We ran HSE06 on an O vacancy near the nitrided SiO2/4H-SiC interface (polar faces) (d = 5.4 Å into a-SiO2 from interface #2, 4H-SiC(000-1) (C face)/SiO2 (nitrided), site CN = 2 (to Si)) (remark: one site in one model; a lower state of another sort isn't counted; not converged with the cell's size; this method missed its lab check) and found that its Fermi level above the 4H-SiC VBM at which charge states +2 and 0 have equal formation energy is 0.74 eV, its +2/0 ionization level below the CBM of 4H-SiC is 2.40 eV, its +2/0 trap level above the valence band edge of amorphous SiO2 is 3.05 eV and its Ec − E(+2/0), amorphous SiO2 is 4.42 eV.